DFT results

Task: estimate the DFT (PBEsol) result for Pb₃SiGe₄ [R3m, no. 160] (remark: without LO-TO splitting).
Answer: maximum zone-center phonon frequency (no LO-TO splitting) 403 cm-1

Q: What does DFT (PBEsol) give for TaRuNi₄ [F4̄3m, no. 216] (remark: without LO-TO splitting)?
A: The maximum zone-center phonon frequency (no LO-TO splitting) is 438 cm-1.

Q: What does DFT (PBEsol) give for Ge₉C [R3m, no. 160] (+1.6% strain along [0001], no Poisson relaxation) (remark: without LO-TO splitting)?
A: The maximum zone-center phonon frequency (no LO-TO splitting) is 604 cm-1.

Q: What does HSE06+D3 give for CaMgSbCl [R-3m] (on the lattice of CaMgAsCl) (remark: without LO-TO splitting)?
A: The maximum zone-center phonon frequency (no LO-TO splitting) is 309 cm-1.